First-principles data

We ran HSE06 on r2SCAN geometries on an In atom (bonded to 6 O at 2.06 to 2.42 Å) in amorphous In-Ga oxide (In:Ga = 2:1) (defect-free, quenched sample 4) (remark: such values missed their lab check, which had only other elements; a learned potential made the glass; the sign means little, as η is near 1) and found that its ¹¹⁵In quadrupolar coupling constant C_Q is -259 MHz.
We ran HSE06 on r2SCAN geometries on an In atom (bonded to 6 O; 3.10 Å from the defect) at interstitial H (charge +1; as a hydroxyl; nearest metals In at 2.4 Å, In at 2.6 Å, Ga at 2.8 Å, In at 2.8 Å and In at 3.0 Å) in non-crystalline In-Ga oxide of metal composition In:Ga = 3:1 (remark: such values missed their lab check, which had only other elements; a learned potential made the glass; includes a lasting rearrangement of the glass) and found that its ¹¹⁵In quadrupolar coupling constant C_Q is -394 MHz.
We ran r2SCAN on an In atom (bonded to 5 O; 3.46 Å from the defect) at interstitial H (charge -1; as H on metal; nearest metals In at 1.8 Å, In at 2.3 Å, In at 2.7 Å, In at 3.0 Å and Ga at 3.2 Å) in amorphous phase of In-Ga-Zn-O with 3:1:1 cation stoichiometry (remark: such values missed their lab check, which had only other elements; a learned potential made the glass; usually not the lowest form at this charge) and found that its ¹¹⁵In quadrupolar coupling constant C_Q is -335 MHz and its electric field gradient asymmetry parameter is 0.12.
We ran HSE06 on r2SCAN geometries on an In atom (bonded to 5 O; 3.91 Å from the defect) at an O vacancy holding two H (charge 0; as two H on metals; the missing O was bonded to 3 In and 1 Zn; nearest metals In at 2.2 Å, Zn at 2.2 Å, In at 2.3 Å, In at 2.5 Å and Ga at 3.2 Å) in amorphous phase of In-Ga-Zn-O with 4:1:1 cation stoichiometry (remark: such values missed their lab check, which had only other elements; a learned potential made the glass) and found that its ¹¹⁵In quadrupolar coupling constant C_Q is 174 MHz.
We ran HSE06 on r2SCAN geometries on an In atom (bonded to 6 O and 1 H; to 6 O without the defect; 2.11 Å from the defect) at interstitial H (charge -1; as H on metal; nearest metals In at 1.7 Å, Zn at 1.8 Å, In at 2.1 Å, In at 3.3 Å and In at 3.4 Å) in non-crystalline In-Zn oxide of metal composition In:Zn = 2:1 (remark: such values missed their lab check, which had only other elements; a learned potential made the glass; usually not the lowest form at this charge) and found that its ¹¹⁵In quadrupolar coupling constant C_Q is -217 MHz.
When an In atom (bonded to 5 O; 3.29 Å from the defect) at interstitial H (charge -1; as a hydroxyl; nearest metals In at 2.6 Å, In at 2.6 Å, In at 2.7 Å, Zn at 2.9 Å and In at 2.9 Å) in non-crystalline In-Zn oxide of metal composition In:Zn = 5:1 is calculated with r2SCAN (remark: such values missed their lab check, which had only other elements; a learned potential made the glass; it may ionize in a larger cell; metals trap two of the electrons, and in HSE06 such forms are almost never as stable as charge +1; includes a lasting rearrangement of the glass), the ¹¹⁵In quadrupolar coupling constant C_Q is -179 MHz and the electric field gradient asymmetry parameter is 0.83.
When an In atom (bonded to 5 O at 2.06 to 2.28 Å) in amorphous phase of In-Ga-Zn-O with 5:1:6 cation stoichiometry (quenched, defect-free, sample ID 5) is calculated with HSE06 on r2SCAN geometries (remark: such values missed their lab check, which had only other elements; a learned potential made the glass), the ¹¹⁵In quadrupolar coupling constant C_Q is 202 MHz.
We ran LAK on r2SCAN geometries on an In atom (bonded to 6 O; 3.64 Å from the defect) at an O vacancy with one H 2.5 Å away (charge -1; as H on metal; the missing O was bonded to 2 In and 1 Ga; the metals nearest to the vacant site are In at 1.4 Å, Ga at 1.6 Å, In at 2.2 Å, In at 3.2 Å and In at 3.5 Å) in amorphous phase of In-Ga-Zn-O with 10:1:1 cation stoichiometry (remark: such values missed their lab check, which had only other elements; a learned potential made the glass; metals trap two of the electrons, and in HSE06 such forms are almost never as stable as charge +1) and found that its ¹¹⁵In quadrupolar coupling constant C_Q is -198 MHz.
When an In atom (bonded to 6 O at 2.00 to 2.31 Å) in non-crystalline In-Ga oxide of metal composition In:Ga = 1:1 (quenched, defect-free, sample ID 8) is calculated with r2SCAN (remark: such values missed their lab check, which had only other elements; a learned potential made the glass), the ¹¹⁵In quadrupolar coupling constant C_Q is -294 MHz and the electric field gradient asymmetry parameter is 0.06.
When an In atom (bonded to 7 O; to 6 O without the defect; 3.46 Å from the defect) at an O vacancy (charge +2; the missing O was bonded to 1 In, 1 Ga and 1 Zn; nearest metals In at 2.2 Å, Ga at 2.5 Å, Zn at 2.7 Å, Zn at 2.7 Å and In at 3.5 Å) in amorphous phase of In-Ga-Zn-O with 3:2:1 cation stoichiometry is calculated with r2SCAN (remark: such values missed their lab check, which had only other elements; a learned potential made the glass), the ¹¹⁵In quadrupolar coupling constant C_Q is 136 MHz and the electric field gradient asymmetry parameter is 0.45.
We ran LAK on r2SCAN geometries on an In atom (neighbours O at 2.13, 2.18, 2.22, 2.40 and 2.44 Å; H at 1.81 Å; nearest metal In at 3.05 Å; 1.81 Å from the defect) at interstitial H (charge -1; as H on metal; nearest metals In at 1.8 Å, In at 2.0 Å, In at 2.9 Å, In at 3.1 Å and In at 3.1 Å) in a-In2O3 (remark: such values missed their lab check, which had only other elements; a learned potential made the glass; usually not the lowest form at this charge; includes a lasting rearrangement of the glass) and found that its ¹¹⁵In quadrupolar coupling constant C_Q is -325 MHz and its electric field gradient asymmetry parameter is 0.83.
When an In atom (bonded to 6 O at 2.10 to 2.25 Å) in non-crystalline In-Ga oxide of metal composition In:Ga = 1:2 (quenched, defect-free, sample ID 8) is calculated with HSE06 on r2SCAN geometries (remark: such values missed their lab check, which had only other elements; a learned potential made the glass), the ¹¹⁵In quadrupolar coupling constant C_Q is 174 MHz.
When an In atom (with a share of the trapped electrons; neighbours O at 2.12, 2.18 and 2.23 Å; nearest metal In at 3.05 Å; 3.04 Å from the defect) at an O vacancy holding one H (charge -1; as H on metal; the missing O was bonded to 2 In and 2 Zn; nearest metals Zn at 1.8 Å, Zn at 1.9 Å, In at 2.4 Å, In at 3.1 Å and Zn at 3.5 Å) in amorphous In-Ga-Zn oxide (In:Ga:Zn = 2:1:3) is calculated with LAK on r2SCAN geometries (remark: such values missed their lab check, which had only other elements; a learned potential made the glass; the structure isn't a minimum in HSE06; it may ionize in a larger cell; metals trap two of the electrons, and in HSE06 such forms are almost never as stable as charge +1), the ¹¹⁵In quadrupolar coupling constant C_Q is 323 MHz and the electric field gradient asymmetry parameter is 0.34.
We ran LAK on r2SCAN geometries on an In atom (bonded to 5 O; 2.68 Å from the defect) at interstitial H (charge -1; as H on metal; nearest metals Zn at 1.6 Å, In at 2.0 Å, In at 2.7 Å, Zn at 2.7 Å and Zn at 2.8 Å) in non-crystalline In-Zn oxide of metal composition In:Zn = 1:1 (remark: such values missed their lab check, which had only other elements; a learned potential made the glass; usually not the lowest form at this charge; includes a lasting rearrangement of the glass; the sign means little, as η is near 1) and found that its ¹¹⁵In quadrupolar coupling constant C_Q is -159 MHz.
We ran LAK on r2SCAN geometries on an In atom (bonded to 5 O; 3.28 Å from the defect) at an O vacancy (charge 0; the missing O was bonded to 2 In, 1 Ga and 1 Zn; nearest metals Zn at 1.7 Å, In at 2.1 Å, In at 2.1 Å, Ga at 2.5 Å and In at 3.3 Å) in amorphous phase of In-Ga-Zn-O with 1:2:1 cation stoichiometry (remark: such values missed their lab check, which had only other elements; a learned potential made the glass) and found that its ¹¹⁵In quadrupolar coupling constant C_Q is -108 MHz.
We ran HSE06 on r2SCAN geometries on an In atom (neighbours O at 2.10, 2.20, 2.25 and 2.27 Å; H at 1.78 Å; nearest metal Zn at 2.95 Å; 1.78 Å from the defect) at an O vacancy holding one H (charge -1; as H on metal; the missing O was bonded to 1 In, 1 Ga and 2 Zn; nearest metals Zn at 1.5 Å, Ga at 1.7 Å, Zn at 2.0 Å, In at 2.6 Å and Ga at 3.5 Å) in amorphous phase of In-Ga-Zn-O with 1:3:6 cation stoichiometry (remark: such values missed their lab check, which had only other elements; a learned potential made the glass; metals trap two of the electrons, and in HSE06 such forms are almost never as stable as charge +1) and found that its ¹¹⁵In quadrupolar coupling constant C_Q is -365 MHz and its electric field gradient asymmetry parameter is 0.46.